| compound | case | method | remark | result |
|---|---|---|---|---|
| cubic diamond (C) | zinc at an interstitial site (Zn_i), charge state q = 0 | HSE06 (partly with r2SCAN force constants) + T-matrix and Boltzmann transport | the same calculation in r2SCAN missed its lab check; from a small supercell, whose images affect the defect strongly | lattice thermal conductivity at 300 K for a defect concentration of 1 × 10¹⁷ cm⁻³ 2580 W m⁻¹ K⁻¹; lattice thermal conductivity at 300 K for a defect concentration of 1 × 10¹⁸ cm⁻³ 2320 W m⁻¹ K⁻¹; lattice thermal conductivity at 300 K for a defect concentration of 1 × 10¹⁹ cm⁻³ 1400 W m⁻¹ K⁻¹; κ_L at 300 K with 1 × 10²⁰ defects/cm³ 462 W m⁻¹ K⁻¹ |
| gas-phase protolysis Ni(CH2CHCH2)Cp + N2H4 → Ni(CH2CHCH2)(NH2NH) + CpH | - | PBE0-D3(BJ)//ωB97X-D3(BJ) | the same calculation in ωB97M-V missed its lab check on activation energies | activation enthalpy ΔH‡ at 298 K for the singlet pathway from isolated reactants 91.7 kJ mol⁻¹ |
| InGaZnO4 in a low-density amorphous state at 5.53 g/cm³ | O atom (neighbours Ga at 1.90 Å (which has 4 O), Zn at 1.96 Å (5 O), In at 2.07 Å (4 O); 2.66 Å from the defect) at an O vacancy (charge 0; the missing O was bonded to 4 In; nearest metals In at 2.0 Å, In at 2.1 Å, In at 2.5 Å, In at 2.5 Å and Ga at 3.5 Å) | r²SCAN | such values missed their lab check; a learned potential made the glass | nuclear quadrupole coupling constant C_Q of ¹⁷O 4.14 MHz; EFG asymmetry parameter η 0.52 |
| aqueous oxidation of the Si-Si bond of SiH3-SiH3 (a cluster model of silicon) by H2O2 with HF | 1 mol dm⁻³ preassociated etchant, 3 further water molecules treated explicitly, oxidation in one elementary step | ωB97M-V/C-PCM//B3LYP-D4 | this method missed its lab check | ΔG(separated reactants → reactant complex) at 25 °C 32.2 kJ mol⁻¹; Gibbs energy of the transition state relative to the separated reactants (2 Si-O bonds form, Si-Si breaks, O-O breaks and 4 H transfers, 25 °C) 142.8 kJ/mol; Gibbs energy ΔG of the post-reactive complex relative to the reactants at infinite separation (25 °C) -480.8 kJ mol⁻¹ |
| isolated system of one neutral aluminum atom and one neutral lanthanum atom | zero of energy at infinitely separated atoms, lowest electronic state obtained | scalar-relativistic CCSD(T) | not checked against measurements | E_int at R = 1.3 Å 48.38 eV; E_int at R = 1.4 Å 32.92 eV; E_int at R = 1.5 Å 22.15 eV; E_int at R = 1.6 Å 14.76 eV; E_int at R = 1.8 Å 6.238 eV; E_int at R = 2 Å 2.161 eV |
| a-InGaZnO (In:Ga:Zn = 4:2:3) | In atom (bonded to 5 O; 3.73 Å from the defect) at an O vacancy holding one H (charge +1; as H on metal; the missing O was bonded to 1 In, 1 Ga and 2 Zn; nearest metals Zn at 1.9 Å, Zn at 2.0 Å, Ga at 2.9 Å, Ga at 3.0 Å and In at 3.7 Å) | HSE06 on r2SCAN geometries | such values missed their lab check, which had only other elements; a learned potential made the glass; includes a lasting rearrangement of the glass | ¹¹⁵In C_Q 198 MHz |
| gaseous TaCl4(dmae) | name: tetrachloro(2-dimethylaminoethoxo)tantalum | ωB97X-D3(BJ) | - | Hirshfeld atomic charge of Ta 0.61 e; minimum Hirshfeld charge on a single Cl atom -0.20 e; most positive stockholder (Hirshfeld) charge of any Cl atom -0.13 e; Hirshfeld charge on the 2-dimethylaminoethoxo ligand 0.12 e |
| N dopant at the O site of amorphous In-Zn-O with cation ratio In:Zn = 2:1 | O site originally coordinated by two Zn (1.94, 2.03 Å) and two In (2.19, 2.20 Å), Fermi level at the CBM, relative to ½N2 and ½O2 | HISS | a learned potential made the glass; not checked against measurements, and a related check on crystals missed; a single hole may be bound too weakly; one site in one model | ΔE_f (charge 0) 4.95 eV |
| bare Mo(110) | full inhibitor layer of hexafluoroacetylacetone (enol) (bound by Hhfac → C5HO2F6* + ½ H2), 1.54 nm² cell, 2.6 molecules per nm² | RPBE//r2SCAN+rVV10 | r2SCAN+rVV10 missed its lab check on layers' densities and losses | average reaction energy per molecule -1.01 eV; reaction energy of putting back the most weakly held molecule -0.10 eV |
| beta-Ga2O3 | iron dopant on a gallium site (FeGa), octahedral Ga site, charge +2, 3 unpaired electrons, no free-carrier scattering, 1e20 defects/cm³, averaged over directions | HSE06 (partly with r2SCAN force constants) + T-matrix and Boltzmann transport | the same calculation in r2SCAN missed its lab check on dopants that give free carriers; leaves out scattering by the defect's spin or reorientation; the change in the bonds probably reaches beyond the atoms calculated | lattice thermal conductivity κ_L at 300 K in the mass-only approximation for defect scattering 16.2 W m⁻¹ K⁻¹ |
| a Si dangling bond (backed by two O and one Si) near the interface of SiO2 on Si(001) (model 2) | 0.9 Å into the amorphous SiO2 from interface 1, total charge 0, reaction: Si-H + H2O → Si-OH + H2 | HSE06 | one path at one site in one model; not checked against measurements | activation barrier in the forward direction 1.57 eV |
| α-cristobalite SiO2(101) with 4.9 single silanols per nm² | etch step (*O)3Si(CH3) + O(g) → (*O)3Si(CH2•) + OH(g) (O• taking H), 1.63 nm² cell | transition-state theory on RPBE//r2SCAN+rVV10 | r2SCAN+rVV10 missed its lab check on barriers; semilocal DFT tends to lower or remove radicals' barriers | common logarithm of the reaction frequency per free site in s⁻¹ at 250 °C, gas supplied at 1 Torr 5.0; common logarithm of the reaction frequency per free site in s⁻¹ at 600 °C, gas supplied at 1 Torr 4.7 |
| elementary step *BO → *B + *O on the Si-terminated (10-12) surface of NbSi2 | - | RPBE//rev-vdW-DF2 | - | activation energy from the adsorbed reactant 0.64 eV |
| clean Ru(0001) | C atom (in C2H5; bonded to 3 H and C; one of 2 alike) of reacted GaEt3 (split into C2H5Ga (on Ru) and 2 × C2H5 (on Ru)), adsorbed at a surface density of 0.99 × 10¹⁴ per cm² | r2SCAN+rVV10 | other products may be lower | min. C-H bond distance 1.09 Å; C-H bond length (max) 1.10 Å; C-C bond distance 1.54 Å; height h above the top non-H atom of the adsorbate-free slab 3.0 Å |
| gas-phase dissociative ionization e⁻ + ZrCp(OH)2 → ZrCp(OH)⁺ + OH + 2 e⁻ | - | PBE0-D3(BJ)//ωB97X-D3(BJ) | not checked against measurements | thermodynamic threshold (T = 0 K) 11.06 eV |
| gaseous As(SH)⁺ | doublet, cation of: (sulfanyl)arsenic | ωB97X-D3(BJ) | - | r(As-S) 2.072 Å |
| the gas-phase dissociation GeHEt → GeH + C2H5 | - | r2SCAN-D4//ωB97X-D3(BJ) | not checked against measurements | bond dissociation energy at 0 K 2.32 eV |
| gaseous RhO | name: rhodium monoxide | ωB97M-V//ωB97X-D3(BJ) | - | Rh 5s AO contribution to the excess-electron MO (optimized anion) 70 %; Rh 4d AO contribution to the excess-electron MO (optimized anion) 19 %; O 2p AO contribution to the excess-electron MO (optimized anion) 7 %; fraction of the excess-electron orbital not spanned by the occupied free-atom shells at the anion equilibrium geometry 4 %; RMS radius of the excess-electron orbital in the relaxed anion 2.0 Å |
| gaseous IrMeCl | name: chloro(methyl)iridium | ωB97M-V//ωB97X-D3(BJ) | a ground state's spin is unsure | Ir(5d) character of the attached electron's orbital in the anion's rearranged structure 79 %; Ir(6s) character of the attached electron's orbital in the anion's rearranged structure 14 %; RMS orbital radius r_rms of the additional electron in the rearranged negative ion 1.3 Å |
| the gas-phase protolysis SiH2I2 + HI → SiHI3 + H2 | - | transition-state theory with Eckart tunneling on ωB97M-V//ωB97X-D3(BJ) | this method missed its lab check on rates | common logarithm of the limiting high-pressure reaction probability per collision at 100 °C -26.5; common logarithm of the limiting high-pressure reaction probability per collision at 200 °C -21.6; common logarithm of the limiting high-pressure reaction probability per collision at 300 °C -18.4; common logarithm of the limiting high-pressure reaction probability per collision at 400 °C -16.2 |
| 6-atom aluminum nucleus on the surface of monolayer WS2 | before reaction with the surface | PBEsol | the same calculation in r2SCAN+rVV10 missed its lab check; a larger cell may hold a lower, longer shape | energy of the heaped or upright form less the flat-lying form -1.07 eV |
| 3C-SiC | chlorine dopant on a carbon site (ClC), 3C, charge state +2, S = 1/2, approximately T_d symmetry | PBEsol on HSE06 geometries | the cell is far too small for this state | N↑ − N↓ summed over all C atoms 0.23 electrons; N↑ − N↓ summed over all Cl atoms 0.01 electrons; N↑ − N↓ summed over all Si atoms 0.76 electrons |
| wurtzite-structure GaN with 18.8% cation-site occupancy by silicon and 6.25% charge-compensating metal-site vacancies | stress-free, Ga36Si9N48 SQS supercell, one configuration | r²SCAN | not checked against measurements | c-axis longitudinal speed of sound under open-circuit conditions 8.32 km/s |
| freestanding anatase (I41/amd) TiO2 (100) slab with 9 cation layers | clean slab | r2SCAN+rVV10 | not checked against measurements; the k-mesh can miss a band edge | electron affinity E_vac − E_C (bulk E_C, avg. of both faces) 4.89 eV |